We ran HSE06 on the (010) In5Cl3I2 surface (space group C2/m) (9.5 Å film) and found that its mean distance to the nearest neighbour is 2.933 Å, its distance between the film's outermost nuclei is 7.695 Å and its shortest distance between two atoms is 2.761 Å.